DFT results

Bi2MgPdO6 (space group P21/c), at 300 K | r²SCAN | frequency below which heat is carried in 100 nm grains (50%): 51 cm-1 | frequency below which heat is carried in 100 nm grains (90%): 219 cm-1